DFT results

Experiment gives unstrained BeSe (zincblende, F-43m) a smallest direct gap of 5.5 eV (direct gap at zone centre). When beryllium selenide (BeSe) in P-3m1 (keeping the BeS lattice) is calculated with HSE06+D3, the calculated minimum vertical band gap is 4.831 eV and the mh* (harmonic average over directions) is 0.414 m_e.

When SrAuAs in P-6m2 is calculated with PBEsol, the mean density of states in a window of roughly ±0.2 eV centred on EF is 0.254 states/eV per atom and the mean magnitude of the group velocity on the Fermi surface is 3.870 10⁵ m/s.

When Mg2Sc6O in Fm-3m (P = 3 GPa) is calculated with LDA, the volume is 18.7 Å³/atom.

Experimentally, MnFe2Si (Fm-3m) has a saturation moment per atom of 0.44 μB (L21, spontaneous magnetisation at 4.2 or 5 K). We ran MS-B86bl on L21 MnFe2Si and found that its magnetic moment per atom is 0.75 μB/atom.

We ran HSE06 on Ag8SbP2 in C2/m and found that its volume is 19.1 Å³/atom.

We ran LDA on CaAlBr6 in Fm-3m and found that its mean density of states in a window of roughly ±0.2 eV centred on EF is 0.812 states/eV per atom.

When Na3TeF in Pm-3m (+1% biaxial strain in the (001) plane) is calculated with LDA, the calculated minimum vertical band gap is 2.450 eV.

When Ga3BP4 in Amm2 is calculated with SCAN+rVV10, the electron effective mass m* is 0.42 m_e.